scandium-doped tetragonal Hf0.25Zr0.75O2 (space group P42/nmc) with Sc on 12.5% of its cation sites and compensating vacancies on 3.12% of its O sites, cell and ions relaxed to zero stress, single Zr21Hf7Sc4O62 SQS cell | DFT-LDA (remark: the same calculation in r2SCAN+rVV10 missed its lab check) | mean static k value at fixed strain 34.9 | minimum principal static dielectric constant (clamped, constant strain) 23.2 | middle principal static relative permittivity at fixed strain 38.5 | largest principal static dielectric constant at fixed strain 43.2
rutile TiO2 with 2 Sc for Ti and 1 Mo for Ti in 16 formula units, lowest arrangement found, stress-free, space group Cm, the ideal rutile cell's axes a ≤ b, single domain at 0 K and fixed strain | GGA-PBEsol (remark: the same calculation in r2SCAN+rVV10 missed its lab check; the rutile cell can't hold a distortion that may lower it; a very soft mode makes the permittivity uncertain along one axis; functionals disagree over twofold along one direction; functionals give different space groups; the cell is polar, so this may be a frozen ferroelectric's response; undoped rutile TiO2 comes out much too soft) | mean static dielectric constant ε_0 990 | ε_a(0) 610 | static relative permittivity along the b axis 600 | c-axis static κ 1750
polar orthorhombic HfO2 (space group Pca2_1) with 6.25% of the cations replaced by Mg and 6.25% by Mo, cell and ions relaxed to zero stress, single Hf28Mg2Mo2O64 SQS cell | r2SCAN+rVV10 | mean static k value at fixed strain 22.7 | static dielectric constant along the long a axis at fixed strain 19.9 | constant-strain static dielectric constant, b-axis component 24.3 | ε_c at fixed strain (static, polar axis) 23.9
polar orthorhombic (Pca21) HfO2 with N on 3.12% of the anion sites and H on 3.12% of the anion sites, Hf32O60N2H2 supercell, cell shape and volume relaxed to zero stress | r²SCAN | mean static k value at fixed strain 21.3 | static dielectric constant along the long a axis at fixed strain 19.2 | constant-strain static dielectric constant, b-axis component 22.4 | ε_c at fixed strain (static, polar axis) 22.4
polar orthorhombic Hf0.5Zr0.5O2 (space group Pca2_1) with 6.25% of the cations replaced by Al and 6.25% by P, cell and ions relaxed to zero stress, single Hf14Zr14Al2P2O64 SQS cell | r²SCAN | mean static k value at fixed strain 26.5 | static dielectric constant along the long a axis at fixed strain 20.3 | constant-strain static dielectric constant, b-axis component 26.1 | ε_c at fixed strain (static, polar axis) 32.9
polar orthorhombic ZrO2 (space group Pca2_1) with 6.25% of the cations replaced by Sr and 6.25% by W, cell and ions relaxed to zero stress, single Zr28Sr2W2O64 SQS cell | r2SCAN+rVV10 | mean static k value at fixed strain 28.3 | static dielectric constant along the long a axis at fixed strain 22.9 | constant-strain static dielectric constant, b-axis component 30.4 | ε_c at fixed strain (static, polar axis) 31.5
tetragonal (P42/nmc) Hf0.25Zr0.75O2 with Ga on 6.25% of the cation sites and compensating vacancies on 1.56% of the O sites, stress-free, one quasi-random Zr23Hf7Ga2O63 cell | GGA-PBEsol (remark: the same calculation in r2SCAN+rVV10 missed its lab check) | mean static k value at fixed strain 49.6 | minimum principal static dielectric constant (clamped, constant strain) 20.2 | middle principal static relative permittivity at fixed strain 56.1 | largest principal static dielectric constant at fixed strain 72.6
anatase-phase TiO2/HfO2 superlattice with (100) interfaces, 3 and 1 cation planes in turn, stress-free, space group P21/m, the ideal anatase cell's axes, single domain at 0 K and fixed strain | r2SCAN+rVV10 with PBEsol's Born charges and ε∞ (remark: this method missed its lab check) | mean static dielectric constant ε_0 58.9 | out-of-plane static dielectric constant 84.9 | ε_a(0) 84.8 | static relative permittivity along the b axis 67.8 | c-axis static κ 24.2
tetragonal P42/nmc ZrO2 with Ge and Sn substituting 6.25% and 6.25% of the cations, respectively, cell and ions relaxed to zero stress, single Zr28Ge2Sn2O64 SQS cell | HSE (remark: the same calculation in r2SCAN+rVV10 missed its lab check; the tetragonal cell is distorted, and is tetragonal only on average; the cell is held, and may deform if free; functionals disagree widely) | mean static k value at fixed strain 30.5 | minimum principal static dielectric constant (clamped, constant strain) 17.1 | middle principal static relative permittivity at fixed strain 35.7 | largest principal static dielectric constant at fixed strain 38.7
tetragonal P42/nmc Hf0.5Zr0.5O2 with La and V substituting 9.38% and 9.38% of the cations, respectively, cell and ions relaxed to zero stress, single Hf13Zr13La3V3O64 SQS cell | DFT-LDA (remark: the same calculation in r2SCAN+rVV10 missed its lab check; the tetragonal cell is distorted, and is tetragonal only on average) | mean static k value at fixed strain 33.4 | minimum principal static dielectric constant (clamped, constant strain) 25.6 | middle principal static relative permittivity at fixed strain 34.3 | largest principal static dielectric constant at fixed strain 40.2
calcium-doped tetragonal ZrO2 (space group P42/nmc) with Ca on 6.25% of its cation sites and compensating vacancies on 3.12% of its O sites, polar-phase (001) in-plane lattice, ε_∥ = +2%, this phase in its lowest-energy epitaxial orientation, single quasirandom Zr30Ca2O62 supercell | GGA-PBEsol (remark: the same calculation in r2SCAN+rVV10 missed its lab check; the tetragonal cell is distorted, and is tetragonal only on average) | mean static k value at fixed strain 34.3 | zero-frequency out-of-plane permittivity, strain-clamped, with in-plane fourfold axis 34.8 | minimum principal static dielectric constant (clamped, constant strain) 30.7 | middle principal static relative permittivity at fixed strain 32.4 | largest principal static dielectric constant at fixed strain 39.7
rutile cell of 16 TiO2 formula units in which 3 Ta and 1 Li occupy Ti sites, lowest-energy configuration found, relaxed at zero stress, space group Cm, ideal rutile axes a ≤ b, single domain, clamped, 0 K | DFT-LDA (remark: the same calculation in r2SCAN+rVV10 missed its lab check; the rutile cell can't hold a distortion that may lower it; functionals disagree on how polar it is; the cell is polar, so this may be a frozen ferroelectric's response; undoped rutile TiO2 comes out much too soft) | mean static dielectric constant ε_0 299 | ε_a(0) 152 | static relative permittivity along the b axis 152 | c-axis static κ 590